Calculated properties

| Crystal | Symmetry | System | Theory | Remark | Result |
|---|---|---|---|---|---|
| α-quartz silica | P3₂21 | defect pair of a hydrogen interstitial defect and the silicon vacancy (Hᵢ–V_Si), charge 0, spin 1/2, about C1 symmetry, nucleus: O with 1 O at 1.33 Å and 1 Si at 1.71 Å, part of the defect, 1.33 Å from the atom with the most spin | PBEsol on HSE06 geometries | - | isotropic ¹⁷O HFCC -10.8 MHz; ¹⁷O anisotropic HFCC A_aniso (A∥ = A_iso + 2A_aniso) -52.7 MHz; ¹⁷O quadrupolar coupling constant C_Q -11.7 MHz; Voronoi spin population of the atom 0.297 electrons |
| [Ni(C₆H₅O₇)(OH)(H₂O)₂]²⁻(aq) | - | octahedral, triplet, ligand bound by 1 alcohol OH and 2 carboxyl O, protonated at coordinated alcohol O; ligand, in any protonation state: citrate | B3LYP-D4/C-PCM with 12 explicit outer waters | - | average Ni–O(carboxyl) bond length 2.091 Å; mean bond length from Ni to the ligand's alcohol OH 2.095 Å; mean Ni–OH bond distance 2.027 Å; average Ni–O_w bond distance 2.125 Å; no. of H-bonds donated to outer H₂O 4; number of H-bonds accepted from outer-shell waters 12 |
| yttrium-doped GaN, hexagonal BN-like polymorph with planarity enforced, 8.33% cation-site doping | - | stress-free, Ga₄₄Y₄N₄₈ SQS supercell, one configuration | r2SCAN+rVV10 | - | volume per cation site 23.07 Å^3; c/a 1.400 |
| gas-phase Ta(NH₂)₂ fragmentation yielding Ta(NH₂) and NH₂ | - | - | CCSD(T)//ωB97X-D3(BJ) | not checked against measurements | 0 K bond dissociation energy 4.37 eV |
| the Σ67 (337)[1-10] symmetric tilt grain boundary in fcc Ag | - | - | r2SCAN + Landauer transport | this method missed its lab check; a lower structure may exist; may depend on the cell's size; the boundary changed form in its last relaxation | RA product 0.0861 fΩ m²; average reflection probability R 6.97 %; Landauer G/A 0.8094 ×10¹⁵ S/m² |
| gas-phase reaction Si(CH3)3(N(C(CH3)(NCH3))(CH3)) → Si(CH2)(CH3)(N(C(CH3)(NCH3))(CH3)) + CH4 | - | - | transition-state theory on r2SCAN-D4//PBE0-D3(BJ) with Lindemann falloff | the same calculation in ωB97M-V missed its lab check on main-group rates | log10(k_uni/s⁻¹) at 300 °C, 100 Pa N₂ buffer gas -14.5 |
| a 5-atom In cluster on Si(111), with one H on each top Si atom | - | unreacted with the surface | rev-vdW-DF2 | the same calculation in r2SCAN+rVV10 missed its lab check; a larger cell may hold a lower, longer shape; rests on an intact structure that is metastable against reacting with the surface; the flat form may be barely stable, or a saddle | energy of the heaped or upright form less the flat-lying form -0.17 eV |
| Li dopant on the Zn sublattice at the (10-10)-plane 180° domain wall in wurtzite ZnO | - | zigzag IDB* wall, defect charge q = -1, A_wall = 101 Å² per defect, flat-wall switching path | PBEsol on r2SCAN+rVV10 geometries | not checked against measurements | clean-wall barrier for an equal wall area 1.460 eV |
| non-polar orthorhombic (Pbcn) Hf0.5Zr0.5O2 with Ge on 3.12% of the cation sites | - | stress-free, one quasi-random Zr16Hf15GeO64 cell | r2SCAN+rVV10 | - | volume per cation site 36.27 Å^3 |
| single gas-phase pair of neutral Y and Ta atoms | - | zero of energy at infinitely separated atoms, lowest electronic state obtained | scalar-relativistic Hartree-Fock | not checked against measurements | interatomic potential energy U(r) at r = 0.8 Å 588.5 eV; interatomic potential energy U(r) at r = 0.9 Å 364.0 eV; interatomic potential energy U(r) at r = 1 Å 228.8 eV |
| amorphous HfO₂ surface with an OH density of 6.7 nm⁻² | - | HfI4 adsorbed on a full inhibitor layer of acetylacetone (enol) (bound by Hacac + OH* → C5H7O2* + H2O; 3.3 per nm²), 1.19 nm² surface unit cell, gas-phase pressure of 10 Pa | transition-state theory on ωB97M-V//r2SCAN+rVV10 | not checked against measurements; one patch of a glass that a learned potential made; the adsorbed precursor has a lower state, perhaps behind a barrier; with estimated vibrations | log10 of the equilibrium fractional coverage by the intact molecule at 250 °C, ignoring reactions -8.5 |
| *RhCl(PF₃)₂ + *AlCl₃ → *Rh(PF₃)₂ + *AlCl₄ on the mixed Al/Rh-terminated RhAl(110) surface | - | - | harmonic transition-state theory on rev-vdW-DF2 | this method missed its lab check on barriers; only an estimate, as no saddle converged; further bonds break past the saddle | log10 of the forward rate constant in s⁻¹ at 200 °C, per site at unit coverages 3.6; log10 of the forward rate constant in s⁻¹ at 300 °C, per site at unit coverages 5.1; log10 of the forward rate constant in s⁻¹ at 400 °C, per site at unit coverages 6.1; log10 of the reverse rate coefficient in s⁻¹ per surface site at 300 °C, for unit coverages of the reacting species 1.6 |
| amorphous Si₃N₄ (NH₂: 4.3 nm⁻², NH: 4.3 nm⁻²) | - | surface N atom (bonded to 2 H and Si, and to Cl of the adsorbate; 0.9 Å below the adsorbate-free surface's top heavy atom) beside intact adsorbed Cl2, θ = 0.86 nm⁻² | r2SCAN on r2SCAN+rVV10 geometries | one small patch, and a learned potential made the glass; the surface is metastable, as it has a lower form | Bader charge on N in the ground state -1.36 e; Bader charge on core-ionised N, counting the hole's positive charge -1.35 e |
| aluminum-doped tetragonal HfO₂ (space group P42/nmc) with Al on 6.25% of its cation sites and compensating vacancies on 1.56% of its O sites | - | epitaxially strained to the (001) plane of the polar phase at -1% biaxial strain, in its own lowest-energy orientation, single Hf₃₀Al₂O₆₃ SQS | r2SCAN+rVV10 | this method missed its lab check; the tetragonal cell is distorted, and is tetragonal only on average | one third of the trace of the static dielectric tensor at fixed strain 26.9; zero-frequency out-of-plane permittivity, strain-clamped, with in-plane fourfold axis 31.1; lowest principal clamped static permittivity ε^S 19.6; intermediate principal static dielectric constant (strain-clamped) 28.8; ε_max^S (static, largest principal value) 32.3 |
| MgAl2O4 spinel | Fd-3m | Ba on Mg's site | DD-RSH-CAM | - | shortest Ba–O separation, defect charge 0 2.25 Å; displacement of Ba from the lattice site in charge state 0 0.01 Å |
| isolated TiO₂(101) slab of 5 cation layers cleaved from bulk anatase (I41/amd) | - | clean surface | one-shot HSE06 on r2SCAN+rVV10 orbitals and geometries | not checked against measurements; the k-mesh can miss a band edge | two-surface average ionization energy (IE) 8.40 eV |
| RP-type layered perovskite Sr₂TiO₄ | - | epitaxial (001) film, +1% in-plane biaxial strain, I4/mmm symmetry | r2SCAN+rVV10 | not checked against measurements | theoretical band gap 2.4 eV |
| amorphous Al₂O₃ surface with an OH density of 7.2 nm⁻² | - | reaction [C6H6N]* + MoOCl4 → Cl* + [C6H6N]MoOCl3 at a full inhibitor layer of aniline (bound by aniline + OH* → C6H6N* + H2O; 4.5 per nm²), slab cell with a surface area of 1.11 nm² | r2SCAN+rVV10 | not checked against measurements; in the adsorbed product the ligand only bridges to the surface; one patch of a glass that a learned potential made; the slab has a lower form | ΔE_rxn (separated reactants → adsorbed products) 2.25 eV |
| gaseous Hf(MeCp)⁺ | - | singlet, cation of: (methylcyclopentadienyl)hafnium | ωB97X-D3(BJ) | a ground state's spin is unsure | shortest Hf–C bond length (central atom to ligand) 2.394 Å; longest Hf(center)–C(ligand) distance 2.451 Å |
| pseudomorphic Ru film on Co(0001) | - | - | r2SCAN+rVV10 | this method missed its lab check on wetting | formation energy per atom of monolayer 1 relative to the unstrained bulk metal (negative = wetting) 0.72 eV; Δγ = (E_ML/sub − E_sub − N E_bulk)/A 2.20 J m-2; energy released per atom on forming the first monolayer from free gas-phase atoms (positive if exothermic) 5.95 eV; burial energy per atom of the first monolayer, below the substrate's top layer 0.17 eV |
| amorphous In-Ga-Zn-O (In:Ga:Zn = 5:1:6) | - | In atom (neighbours O at 2.09, 2.18, 2.24, 2.26 and 2.33 Å; H at 1.87 Å; nearest metal In at 3.06 Å; 1.87 Å from the defect) at an O vacancy holding two H (charge 0; as two H on metals; the missing O was bonded to 3 In; nearest metals In at 2.0 Å, In at 2.4 Å, In at 2.5 Å, In at 2.6 Å and In at 3.1 Å) | r2SCAN meta-GGA | not checked against measurements; a learned potential made the glass; includes a lasting rearrangement of the glass; with the core hole its sign may differ | initial-state In 1s core-level binding energy shift relative to the In average in the defect-free film 0.25 eV; initial-state chemical shift of the In 1s XPS binding energy from the same atom's defect-free value 0.30 eV |
| p(2×2)-O/Ir(111) (0.25 ML, fcc hollow) | - | C atom (in C2H5; bonded to 2 H and C, and to O of the surface) of reacted GaEt3 (split into C2H5Ga (on Ir and O), C2H5 (on O) and C2H5 (on Ir)), θ = 0.98 nm⁻² | RPBE ΔSCF on r2SCAN+rVV10 geometries | its lab check passed, but had no case like this; other products may be lower | C 1s XPS peak position on a Fermi-referenced binding-energy scale calibrated with one measured line 285.39 eV |
| amorphous Al₂O₃ film between (110)-oriented molybdenum electrodes | - | Mo atom (bonded to 1 O at 2.12 Å, 8 Mo at 2.61 to 3.17 Å and 2 Al at 2.66 to 3.06 Å; in the electrode's outer plane) in a stack | PBEsol ΔSCF on r2SCAN geometries | atoms' shifts narrowly missed their lab check; one small model of the interface; the stack has a lower, rebuilt form | Fermi-level-referenced Mo 3d5/2 binding energy (calibrated with one measured line) 228.08 eV; Mo 3d chemical shift from the mean binding energy in the electrode interior -0.05 eV; initial-state (IS) term of the Mo 3d core-level shift (CLS) with the mean line inside the electrode set to zero 0.01 eV; final-state component of the Mo 3d CLS (vs. mean line in the electrode interior) -0.06 eV |
| gas-phase reaction SiCl(CH3)3 + Si(NH2)4 → Si(CH3)3(NH2) + SiCl(NH2)3 | - | second reactant: a molecular model of an amino group; surface modeled: silicon nitride | r2SCAN-D4//ωB97X-D3(BJ) | not checked against measurements | singlet TS enthalpy at 298 K with respect to the isolated reactants (step 1 of 2) 73.4 kJ mol⁻¹ |